Simulation summary

r2SCAN gives orthorhombic InRhV2O8 in No. 51 a magnetic moment per atom of 0.00 Bohr magnetons per atom.
r2SCAN predicts that tetragonal Fe2CoNi in No. 123 has a max. atomic moment of 3.11 μ_B, a volume magnetization μ0M of 2.21 T, an unsigned degree of spin polarisation at EF of 75 % and an E(lowest non-FM order) − E(FM) of 45 meV per magnetic atom.